DFT-r2SCAN predicts that the (100) surface of beta-PtO2 (space group Pnnm) (6.7 Å film) has a work function of 6.84 eV.
optB88-vdW predicts that As_Te (site 5 of 7) in HfZr₃SeTe₇ (space group No. 6) (1 in 14) has a density of states within about 0.4 eV of the Fermi level of 0.278 states/eV per atom.
DFT-r2SCAN predicts that Cs₂K₂CdAs₂ (space group No. 166) has a volume of 43.8 Å³/atom.
HSE12s predicts that a (001)-oriented Ru₂Si surface (space group No. 12) (10.8 Å film) has a calculated band gap of 0.00 eV.
DFT-r2SCAN gives Al5As2Sb3 (space group R3m) a hole mass (harmonic mean over directions) of 0.256 m_e.
DFT-HSE06 gives FeNi₂ (space group No. 63) (remark: doubtful: it includes the strain energy of another functional's geometry) a formation energy of -0.20 eV/atom.
SevenNet-l3i5 (machine-learned potential) predicts that NaAcPb2Se4 (space group I-4m2) has a formation energy of -1.14 eV/atom.
r²SCAN+rVV10 gives neutral Vac_Ta (site 3 of 3) in Ta₃TiV₂C₆ (space group No. 156) (48-atom cell, from the pure elements) (remark: doubtful: it includes the strain energy of another functional's geometry) a formation energy of 4.07 eV.
DFT-HSE06 predicts that the (010) surface of Zr2ZnSi (space group Amm2) (7.6 Å film) has a work function of 3.83 eV.
DFT-r2SCAN gives a (100)-oriented SrCaTi₂O₆ surface (space group No. 121) (10.8 Å film) a mean distance to the nearest neighbour of 1.984 Å, a distance between the film's outermost nuclei of 10.12 Å and a shortest distance between two atoms of 1.766 Å.
DFT-PBEsol gives MgY8S4 (space group I4/m) an elastic constant C33 of 120.1 GPa, an elastic constant C44 of 43.23 GPa, a Poisson's ratio (Hill average) of 0.266, a longitudinal speed of sound in a polycrystal of 4.911 km/s, a transverse speed of sound in a polycrystal of 2.772 km/s and an elastic Debye temperature of 314.3 K.
DFT-PBEsol predicts that a (110) film of La₂AsSb (about 9 Å thick ({100} on the underlying cubic axes), with Lu for the outermost La) (remark: doubtful) has a work function of 4.38 eV.
AM05 predicts that neutral Cuᵢ in cubic tripotassium bismuthide (32-atom cell) (remark: doubtful) has a net spin moment of the cell of 0.001 μB and a largest spin moment on one atom of 0.000 μB.
MACE-MPA-0 (machine-learned potential) predicts that MoRh₂Cu (space group No. 139) has an elastic constant C44 of 128.1 GPa, a Poisson's ratio (Hill average) of 0.310, a longitudinal speed of sound in a polycrystal of 5.920 km/s, a transverse speed of sound in a polycrystal of 3.105 km/s and an elastic Debye temperature of 430.2 K.
r²SCAN+SOC predicts that Sb substituting for Sn (site 2 of 3) in CaPd6Sn6 (space group C2/m) (1 in 12) has a density of states within about 0.4 eV of the Fermi level of 0.391 states/eV per atom.
DFT-r2SCAN predicts that Cd_Ge in magnesium germanium diphosphide (space group No. 122) (1 in 8) has a substitution energy of 2.13 eV.
DFT-PBEsol predicts that a (100)-oriented W₂Mo₈Cr surface (space group No. 12) (15.3 Å film) has a surface energy of 3.78 J/m2.
DFT-r2SCAN predicts that a (100)-oriented lanthanum platinum borocarbide surface (space group No. 139) (7.7 Å film) has a calculated band gap of 0.00 eV. As measured, bulk LaPt2B2C (LuNi2B2C type, I4/mmm) has a band gap of 0 eV (a metal, no gap).
DFT-HSE06 gives the (010) surface of Cs2Li3At5 (space group C2/m) (7.2 Å film) a mean distance to the nearest neighbour of 3.014 Å, a distance between the film's outermost nuclei of 5.365 Å and a shortest distance between two atoms of 2.702 Å.
r²SCAN+D3(BJ)-ATM predicts that a sheet of PdF4 (space group Cmce) (1 layer) has a work function of 9.58 eV.
DFT-r2SCAN predicts that VFe2Ni (space group P4/mmm) (remark: doubtful) has a lattice constant a of 3.604 Å and a lattice constant c of 3.578 Å.
r²SCAN+SOC gives a (100)-oriented Sc₂PdCu₂ surface (space group No. 139) (9.9 Å film) a work function of 3.71 eV.
BLYP predicts that neutral Gaᵢ in In₂GaN₃ (space group No. 20) (24-atom cell, from the pure elements) (remark: doubtful: it includes the strain energy of another functional's geometry) has a formation energy of 7.06 eV.
DFT (LDA) gives neutral Mg_Zr (site 2 of 2) in MgZr₃ (space group No. 59) (32-atom cell, Mg-rich) (remark: doubtful: it includes the strain energy of another functional's geometry) a formation energy of 0.54 eV.